First-principles data

α-Al2O3 (space group R-3c), interstitial Pt, charge +1, spin 1/2, about C1 symmetry, nucleus: Al with 6 O at 1.84 to 2.01 Å, 4.0 Å from the atom with the most spin | r2SCAN on HSE06 geometries (remark: the isotropic part lacks core polarization) | ²⁷Al isotropic hyperfine coupling constant 13.6 MHz | ²⁷Al dipolar hyperfine coupling b (A_∥ = a_iso + 2b) 1.43 MHz
wurtzite AlN (space group P63mc), Li on Al's site next to Ti on Al's site, charge +1, spin 1, about C1 symmetry, nucleus: Al with 4 N at 1.87 to 1.89 Å, 1.89 Å from the atom with the most spin | HSE06 hybrid DFT (remark: the ground state is unsure; the isotropic part lacks core polarization) | ²⁷Al isotropic hyperfine coupling constant -14.6 MHz | ²⁷Al dipolar hyperfine coupling b (A_∥ = a_iso + 2b) 0.77 MHz